Calculated properties

Q: What does DFT-r2SCAN give for TaAu5 (#12) (remark: without LO-TO splitting)?
A: The highest Γ-point phonon frequency is 156 cm⁻¹.

Q: What does DFT-r2SCAN give for PdPtAuCu2 (#8) (pressure: 5 GPa) (remark: without LO-TO splitting)?
A: The highest Γ-point phonon frequency is 218 cm⁻¹.

Task: estimate the DFT-PBEsol result for Sr9Te2Se (C2/m) (on the lattice of Ba9Te2Se) (remark: without LO-TO splitting).
Answer: highest Γ-point phonon frequency 105 cm⁻¹

Q: What does r²SCAN+D3(BJ) give for WMoS3Se (P3m1) (+3.6% uniaxial strain along [0001], other dimensions held) (remark: without LO-TO splitting)?
A: The highest Γ-point phonon frequency is 466 cm⁻¹.

Task: estimate the DFT-r2SCAN result for Mg2AgAlTe4 (I-42m) (remark: without LO-TO splitting).
Answer: highest Γ-point phonon frequency 308 cm⁻¹

Q: What does rev-vdW-DF2 give for BSeF (#160) (remark: without LO-TO splitting)?
A: The highest Γ-point phonon frequency is 1185 cm⁻¹.

Task: estimate the HSE12s result for WCrN (#129) (remark: without LO-TO splitting).
Answer: highest Γ-point phonon frequency 604 cm⁻¹

Q: What does PET-MAD-S 1.6 (machine-learned potential) give for TaRhCoZn (#119) (pressure: 20 GPa) (remark: without LO-TO splitting)?
A: The highest Γ-point phonon frequency is 262 cm⁻¹.

Task: estimate the SevenNet-0 (machine-learned potential) result for TiCu2Al (#216) (remark: without LO-TO splitting).
Answer: highest Γ-point phonon frequency 289 cm⁻¹

Q: What does DFT-PBEsol give for Mg3CdS4 (R-3m) (on the lattice of Mg3ZnS4) (remark: without LO-TO splitting)?
A: The highest Γ-point phonon frequency is 398 cm⁻¹.

Q: What does DFT-r2SCAN give for Zr4S7Te (#160) (remark: without LO-TO splitting)?
A: The highest Γ-point phonon frequency is 322 cm⁻¹.

Q: What does DFT-PBEsol give for Mo2RuNi (#25) (remark: without LO-TO splitting)?
A: The highest Γ-point phonon frequency is 239 cm⁻¹.